[G0W0 from r²SCAN + r²SCAN relaxation energies] rhombohedral YOF (space group R-3m), As_F defect (remark: the host's gap may be too narrow; not converged with the cell's size; not checked against measurements): (+/2+) double donor level above the valence band = 3.58 eV, (0/+) donor level above the valence band = 3.88 eV, (−/0) acceptor level above the valence band = 4.47 eV, (2−/−) double acceptor level above the valence band = 4.82 eV